compound & symmetry & system & method & remark & result \\
\hline
α-cristobalite SiO₂(101) surface with 4.9 single silanol groups per nm² & - & Si atom (in C4H12NO3Si; bonded to N and 2 C, and to O of the surface) of the adsorbed product of the step O-SiMe2(NMe2)* + O3 → O-SiMe2(NMeCH2-OOOH)* (earlier: SiMe2(NMe2)2 binds at O-H and loses NMe2 as HNMe2), coverage 0.61 per nm² & PBEsol ΔSCF on r²SCAN+rVV10 geometries & its lab check passed, but had no case like this; the product may have lower forms & Si 2p3/2 core-level binding energy (CLBE, from the surface's pre-adsorption vacuum level, aligned to one measured peak) 107.05 eV; ΔBE(Si 2p3/2) vs. the substrate peak -1.35 eV \\
gas-phase ion-pair formation e⁻ + MgH(iPr) → Mg(iPr)⁺ + H⁻ + e⁻ & - & - & CCSD(T)//ωB97X-D3(BJ) & not checked against measurements & 0 K thermochemical threshold energy 8.45 eV \\
gas-phase ligand exchange Cu(dmap)2 + SiH2Cl2 → Cu(dmap)Cl + SiH2ClOCH(CH2N(CH3)2)(CH3) & - & dmap: 1-dimethylamino-2-propoxide & PW6B95-D3(BJ)//ωB97X-D3(BJ) & not checked against measurements; the saddle lies below the separated products & enthalpy barrier at 298 K with respect to the free reactants on the doublet potential energy surface -54.6 kJ/mol \\
amorphous In-Zn-O with In:Zn = 1:2 & - & Zn atom (neighbours O at 1.96, 1.96, 2.00 and 2.00 Å; H at 1.69 Å; nearest metal Zn at 2.96 Å; 1.69 Å from the defect) at interstitial H (charge 0; as H on metal; nearest metals Zn at 1.7 Å, In at 2.1 Å, In at 2.5 Å, Zn at 2.9 Å and Zn at 3.0 Å) & LAK on r²SCAN geometries & a learned potential made the glass; the structure isn't a minimum in HSE06; this form is never the stable one in HSE06 & s-projected atomic spin population (PAW sphere) -0.014 electrons; p-orbital spin population in the atom's PAW sphere -0.011 electrons; net spin of d character in the atom's projector augmented-wave sphere 0.101 electrons \\
rock salt GaN with Er on 33.3% of the cation sites & - & stress-free, one quasi-random Ga32Er16N48 cell & r²SCAN+rVV10 & not checked against measurements & lattice constant a 4.517 Å \\
H-transfer step from adsorbed HCHO to the Co(0001) surface, HCHO* → HCO* + H* & - & - & optB88-vdW//rev-vdW-DF2 & not checked against measurements & reaction energy E_rxn, non-interacting separate adsorbates -0.26 eV \\
clean W(110) & - & reaction TaCl5 → TaCl4* + Cl* at a full inhibitor layer of butanethiol (bound by BuSH → C4H9* + S* + ½ H2; 2.7 per nm²), 1.48 nm² cell & r²SCAN+rVV10 & the inhibitors move aside, over an unknown barrier & QTAIM charge of the reacting Ta atom at the transition state 1.98 e; QTAIM charge of the reacting Cl atom at the transition state -0.61 e \\
gas-phase ion-pair formation e⁻ + MoCpMe2 → MoMe2⁺ + Cp⁻ + e⁻ & - & - & ωB97M-V//ωB97X-D3(BJ) & not checked against measurements; a ground state's spin is unsure & 0 K thermochemical threshold energy 8.86 eV \\
gas-phase transition structure for abstraction by H from ScBr₃, forming ScBr₂ and HBr & - & doublet path & ωB97X-D3(BJ) & - & abs(ν_imag) 220 cm^-1; Hirshfeld charge of the first reactant fragment -0.14 e; summed atomic spin populations Σρ_spin of the reactant 1 fragment 0.98 \\
polar Pca2₁ phase of HfO₂ with 6.25 cat.% Ti & - & (111) film at -2% biaxial strain, one quasi-random Hf30Ti2O64 cell, single domain, axis 1 the long one and 3 along the polarization as counted from fluorite & GGA-PBEsol & not checked against measurements & C44 92 GPa; C55 100 GPa; C66 141 GPa \\
TaRhSi & Pnma, No. 62 & r2SCAN structure, axes b < a < c & r²SCAN & - & Sharvin conductance per unit area through the (001) plane 0.135 ×10¹⁵ S/m²; Sharvin conductance per unit area through the (100) plane 0.133 ×10¹⁵ S/m²; Sharvin conductance per unit area through the (010) plane 0.163 ×10¹⁵ S/m²; Sharvin conductance per unit area through the (110) plane 0.153 ×10¹⁵ S/m²; Sharvin conductance per unit area through the (101) plane 0.131 ×10¹⁵ S/m²; Sharvin conductance per unit area through the (011) plane 0.158 ×10¹⁵ S/m² \\
trimolybdenum silicide (Mo₃Si) & Pm-3n, No. 223 & Cl_Si center & r²SCAN + defect scattering theory & not checked against measurements & residual resistivity increase per at.% of defects, dilute limit 7.73 μΩ cm per at.% \\
amorphous phase of In-Ga-Zn-O with 2:2:1 cation stoichiometry & - & Ga atom (with a share of the trapped electrons; neighbours O at 1.90, 1.94 and 1.98 Å; nearest metal In at 2.64 Å; 3.4 Å from the defect) at interstitial H (charge -1; as a hydroxyl; nearest metals Zn at 2.3 Å, Ga at 2.4 Å, Ga at 2.4 Å, In at 2.8 Å and In at 2.9 Å) & HSE06 on r²SCAN geometries & such values missed their lab check; a learned potential made the glass; it may ionize in a larger cell; metals trap two of the electrons, and in HSE06 such forms are almost never as stable as charge +1 & ⁷¹Ga C_Q -23.2 MHz; η (EFG) 0.34 \\
reaction Ru(tmm)(CO)3* → Ru(CO)3* + tmm* on Ru(0001) precovered with 3.1 tmm per nm² & - & 1.59 nm² cell, tmm: trimethylenemethane & harmonic transition-state theory on RPBE//rev-vdW-DF2 & only an estimate, as no saddle converged; may be too fast, as any rise to the separated fragments isn't counted; the reactant is unbound in this method, so this means little & log10 of the forward rate constant in s⁻¹ at 200 °C -50.5; log10 of the forward rate constant in s⁻¹ at 300 °C -40.2; log10 of the forward rate constant in s⁻¹ at 400 °C -32.9 \\
Cl-covered Si₀.₇₅Ge₀.₂₅(001)-2×1, coherently strained to Si (−1.0% in-plane strain) & - & reaction GeH4(g) + Cl* → H* + GeH3Cl(g) (exchange with a surface group; the two bonds swap partners) at a surface Si atom, 2.36 nm² cell & transition-state theory on r²SCAN+rVV10 & not checked against measurements; one random arrangement of the alloy & log₁₀ of the rate of crossing the barrier from the gas, per free site, in s⁻¹, at p = 1 Torr and T = 400 °C -8.5; log₁₀ of the rate of crossing the barrier from the gas, per free site, in s⁻¹, at p = 1 Torr and T = 600 °C -5.8; log₁₀ of the rate of crossing the barrier from the gas, per free site, in s⁻¹, at p = 1 Torr and T = 800 °C -4.1; log₁₀ of the rate of crossing the barrier from the gas, per free site, in s⁻¹, at p = 1 Torr and T = 1000 °C -2.8 \\
thermal ALD of Al3Sc on Al/Sc-terminated Al3Sc(111) from ScCp2Cl, then Al(CH3)2Cl, then H2 & - & doses: 10 Pa for 2 s then 100 Pa for 10 s then 100 Pa for 10 s, with 5 s purges & a mean-field microkinetic model on r²SCAN+rVV10//rev-vdW-DF2 (worse than guessing on published processes) & this model missed its lab check; the model has no sink for the precursor's carbon, so any that stays limits growth; saturation is unsure, as dense layers rebuild the surface; no growth of Al3Sc, with solid C favoured; that may be false, as this functional puts deposition too far uphill; not yet steady & net Al growth per cycle at 200 °C 0.45 atoms/nm²; net Sc growth per cycle at 200 °C 0.00 atoms/nm² \\
L12 NbRu₃ & - & r2SCAN structure & LAK + Boltzmann transport with a constant mean free path & the same calculation in r2SCAN missed its lab check & 1/(e·abs(mean RH)) at 295 K 8.12 ×10²² cm⁻³; Hall mobility μH at 295 K per nanometer of mean free path 1.56 cm² V⁻¹ s⁻¹ \\
monoclinic HfO2 & P21/c & interstitial Ru, net spin 2 μB at charge +4 and 1 μB at charge +3 & DD-r²SCAN & an unsure charge correction; such values missed their lab check & vertical optical emission energy, conduction band to defect, charge +4 before capture 4.20 eV; E_opt (vertical), electron photoionization to the conduction band from charge +3 6.14 eV \\
clean Mo(110) & - & reaction Mo(CO)6 → Mo(CO)5* + CO* at a full inhibitor layer of methanesulfonic acid (bound by MeSO3H → CH3SO3* + ½ H2; 5.9 per nm²), less one molecule per cell,, 1.54 nm² cell & rev-vdW-DF2//r²SCAN+rVV10 & not checked against measurements; an unconfirmed saddle; the reference layer relaxed to a lower form & TS energy relative to separated reactants 0.77 eV; reaction barrier from the adsorbed state 1.16 eV; transition-state destabilization by the inhibitor (positive if raised), inhibited minus uninhibited surface at their respective best sites 5.40 eV \\
amorphous In-Ga-Zn oxide (In:Ga:Zn = 1:4:1) & - & O atom (bonded to 1 In and 3 Ga; 3.99 Å from the defect) at an O vacancy (charge 0; the missing O was bonded to 3 Ga; nearest metals Ga at 1.4 Å, Ga at 1.6 Å, Ga at 2.1 Å, Ga at 2.8 Å and Ga at 3.4 Å) & LAK on r²SCAN geometries & such values missed their lab check; a learned potential made the glass & ¹⁷O QCC (C_Q) 2.38 MHz \\
reaction Ni(tmeda)(C2H5)Cl* → Ni(tmeda)(C2H4)Cl* + H* on Al/Ni-terminated NiAl(110) & - & tmeda: tetramethylethylenediamine & RPBE//rev-vdW-DF2 & this method puts whole depositions too far uphill; a bond is so stretched that an adsorbate may be little more than its pieces & reaction energy E_rxn, non-interacting separate adsorbates 0.25 eV \\
gas-phase reaction CrCp2 → CrCp + Cp & - & - & ωB97M(2)//PBE0-D3(BJ) & not checked against measurements; far from the other functionals; a ground state's spin is unsure & BDE_298 455.3 kJ/mol \\
adsorbed Al monomer on clean θ-TaN(0001) (Ta-terminated) & - & - & rev-vdW-DF2 & the same calculation in r2SCAN+rVV10 missed its lab check on barriers & hopping barrier along the easiest diffusion direction 0.173 eV \\
an O vacancy with 2 N in place of 2 O beside it near the interface of amorphous SiO2 on amorphous InGaZnO4 & - & 1.2 Å into the amorphous InGaZnO4 from interface 2 & HSE & one site in one model & net spin magnetic moment in charge state -2 0.00 Bohr magnetons \\
pristine p(2×2)-reconstructed Si(100) with buckled dimers & - & C atom (bonded to H, 2 C and Zr; one of 5 alike) of intact adsorbed ZrCp(NMe2)3, coverage 0.85 per nm² & PBEsol ΔSCF on r²SCAN+rVV10 geometries & not checked against measurements; partly dissociated, with a bond stretched by over 18%; less sure, as electrons probably drifted into a level that the hole pulls down & core-level C 1s binding-energy shift (relative to C bonded to H, 2 C and Zr in gaseous ZrCp(NMe2)3) 0.41 eV \\
t-Hf₀.₅Zr₀.₅O₂:Sc (P42/nmc) with 6.25% Sc on the cation sublattice and 1.56% charge-compensating V_O on the O sublattice & - & clamped to the polar phase's (111) plane at 0% biaxial strain, in its own lowest orientation, one quasi-random Hf15Zr15Sc2O63 cell & r²SCAN+rVV10 & - & ECN of Sc 6.3; average bond length of Sc 2.149 Å; ECN of Hf 6.6; average bond length of Hf 2.134 Å; ECN of Zr 6.7; average bond length of Zr 2.158 Å \\
gaseous AlMe3(py)⁺ & - & doublet, cation of: trimethyl(pyridine)aluminium & ωB97X-D3(BJ) & - & Al partial atomic charge (Hirshfeld) 0.54 e; least positive Hirshfeld (stockholder) charge on one coordinated methyl group -0.12 e; q_max (Hirshfeld, single CH3 ligand) 0.23 e; Hirshfeld charge on the pyridine ligand 0.48 e; Hirshfeld ρs(Al) 0.12; lowest spin population on any one methyl ligand from Hirshfeld analysis 0.05 \\
the gas-phase dissociation WCl5(SH)⁺ → WCl4(SH)⁺ (rearranged) + Cl & - & - & ωB97M-V//ωB97X-D3(BJ) & not checked against measurements & energy of dissociation at 0 K 0.67 eV \\
CCHCH(C)O* dissociation into CCHO* and CHC* on Ir(211) & - & - & r²SCAN+rVV10//rev-vdW-DF2 & the same calculation in rev-vdW-DF2 missed its lab check & reaction barrier measured from the adsorbed reactant 0.74 eV \\
amorphous Ga-Zn-O with Ga:Zn = 1:1 & - & Ga atom (bonded to 4 O; 3.90 Å from the defect) at an O vacancy (charge +2; the missing O was bonded to 2 Ga and 1 Zn; nearest metals Zn at 2.7 Å, Ga at 2.7 Å, Ga at 3.1 Å, Zn at 3.7 Å and Ga at 3.8 Å) & r²SCAN & not checked against measurements; a learned potential made the glass; without the cell's charged background, about 0.2 eV higher per unit of positive charge; with the core hole its sign may differ & initial-state Ga 1s core-level binding energy shift relative to the Ga average in the defect-free film 0.40 eV; initial-state ΔBE(Ga 1s) vs. the same atom without the defect 0.01 eV \\
tungsten silicide (WSi₂) & I4/mmm, No. 139 & Vac_Si center & PBEsol + dilute-defect thermodynamics & not checked against measurements; may not be converged with the cell's size & effective E_f of the defect in stoichiometric material at low T 2.03 eV \\
rocksalt (RS) AlN supercell with substitutional doping of 2.08 Be per 100 cations and 2.08 O per 100 anions & - & stress-free, one quasi-random Al47BeN47O cell & GGA-PBEsol & the same calculation in r2SCAN+rVV10 missed its lab check & ΔE relative to wurtzite 213.9 meV per formula unit \\